First-principles data

* OsAl (Pm-3m), dissolved Mo, rich limits set by the pure elements or spontaneous vacancies, ignoring other compounds: RPBE on r2SCAN geometries (remark: the same calculation in r2SCAN missed its lab check) equilibrium activation energy for diffusion by the Al vacancy mechanism, relative to its most stable site (Os-rich limit) 6.61 eV, equilibrium activation energy for diffusion by the Al vacancy mechanism, relative to its most stable site (Al-rich limit) 7.75 eV
* platinum dialuminide (PtAl<sub>2</sub>) (Fm-3m, No. 225), Ni dissolved, rich limits set by the pure elements or spontaneous vacancies, ignoring other compounds: optB86b-vdW on r2SCAN geometries (remark: the same calculation in r2SCAN missed its lab check) equilibrium activation energy for diffusion by the Al vacancy mechanism, relative to its most stable site (Pt-rich limit) 1.89 eV, equilibrium activation energy for diffusion by the Al vacancy mechanism, relative to its most stable site (Al-rich limit) 5.91 eV
* titanium trialuminide (TiAl<sub>3</sub>) (I4/mmm, No. 139), K dissolved, rich limits set by the pure elements or spontaneous vacancies, ignoring other compounds: PBEsol on r2SCAN geometries (remark: the same calculation in r2SCAN missed its lab check) equilibrium activation energy for diffusion by the Al vacancy mechanism, relative to its most stable site (Ti-rich limit) 2.80 eV, equilibrium activation energy for diffusion by the Al vacancy mechanism, relative to its most stable site (Al-rich limit) 4.61 eV